DFT results

| formula | space group | case | experiment | functional | remark | result |
|---|---|---|---|---|---|---|
| orthorhombic-II HfO2 | - | oxygen vacancy, multiplicity 4, Wyckoff letter c, fractional position 0.48, 0.25, 0.84 | - | HSE06 | further charges may be stable | transition level (0/2+) above Ev 3.71 eV; transition level (0/2+) below Ec 1.27 eV |
| SiC | P63mc | substitutional arsenic impurity at the silicon site, Wyckoff position 2b at (1/3, 2/3, 0.31) | SiC (4H, P63mc): defect level below the conduction band = 67 meV (for As, donor, hexagonal site, Hall effect) | r²SCAN with HSE06 band edges | further charges may be stable | donor level (0/+) above Ev 2.80 eV; donor ionization energy (0/+) 0.07 eV |
| TeO2 | Pbca | - | - | HSE06 | - | calculated single-layer band gap 3.79 eV |
| CdZn4Te4S | Imm2 | tellurium-on-sulfur antisite, at the allowed chemical potentials that minimize its formation energy | - | r²SCAN+rVV10 with HSE06 band edges | Its formation energy is below zero at every Fermi level, so either the crystal takes up this defect in bulk, or a competing phase that would limit it isn't listed | ΔEf(q = 0) with the Fermi energy at the VBM -0.13 eV |
| Bi4Si3O12 | I-43d | neutral O vacancy, O-rich | - | r2SCAN | - | unrelaxed E_form 5.51 eV; net magnetic moment change Δμ 0.0 μB |
| V2O3(SeO4)2 | C2/c | interstitial hydrogen | - | HSE06 | - | donor level (0/+) above Ev 2.20 eV; donor ionization energy (0/+) 1.54 eV |
| VO3 | C2/m | (001) surface, ending in half a plane of O over half a plane of O and 2 O | - | r²SCAN+rVV10 | - | surface energy 0.1 J m⁻² |
| delafossite CuInO2 | R-3m | substitutional tin impurity at the indium site | - | r²SCAN with HSE06 band edges | - | donor level (0/+) above Ev 1.59 eV; donor ionization energy (0/+) 0.10 eV |
| MgAu2F8 | P21/c | self-trapped hole (STH) | - | r2SCAN | - | stabilisation energy of the self-trapped state 0.66 eV; height of the level above the top of the valence band 1.69 eV; lattice deformation energy 1.03 eV; hopping energy barrier E_hop 0.17 eV |
| Ba2Si5N8 | Pmn21 | substitutional aluminum impurity at the silicon site, 4b (0.25, 0.66, 0.19) | - | r²SCAN with HSE06 band edges | - | luminescence band width at room temperature for capture of an electron by the defect with charge 0 0.58 eV |
| Si2ON2 | Cmc21 | substitutional tantalum impurity at the silicon site | - | r²SCAN with HSE06 band edges | - | no. of unpaired electrons for defect charge +1 0.00; no. of unpaired electrons for defect charge 0 1; no. of unpaired electrons for defect charge -1 0.00; no. of unpaired electrons for defect charge -2 1; no. of unpaired electrons for defect charge -3 0.00 |
| Ba2SiTe2S2 | P21/m | (001) face, terminated by Ba over Te, from the bulk band edges | - | HSE06 | - | valence band maximum below the vacuum level 4.0 eV |